At the ωB97M-V//ωB97X-D3(BJ) level, the gas-phase dissociation Ti(NHMe)(OMe)3 → Ti(OMe)3 + NHMe (remark: not checked against measurements) shows a bond dissociation energy at 0 K of 3.03 eV.

At the r2SCAN meta-GGA level, the 180° ferroelectric domain wall on (100) in tetragonal PbTiO<sub>3</sub> (at +1% biaxial strain perpendicular to the polar axis) (remark: the same calculation in r2SCAN+rVV10 missed its lab check) shows a wall width 2ξ of a tanh profile of 2.3 Å.

According to HSE06 on r²SCAN geometries, an In atom (bonded to 4 O and 1 H; to 5 O without the defect; 2.02 Å from the defect) at interstitial H (charge -1; as H on metal; nearest metals In at 1.8 Å, In at 2.0 Å, Ga at 2.8 Å, Zn at 3.3 Å and Zn at 3.4 Å) in amorphous In-Ga-Zn oxide (In:Ga:Zn = 4:2:3) (remark: such values missed their lab check, which had only other elements; a learned potential made the glass; usually not the lowest form at this charge; includes a lasting rearrangement of the glass) has a quadrupole coupling C_Q of ¹¹⁵In of -127 MHz.

At the RPBE level, a single Ru adatom on 1 ML pseudomorphic Ti/Ta(110) (remark: not checked against measurements; the added element's arrangement is assumed) shows a hopping diffusion barrier in the easiest direction of 0.309 eV.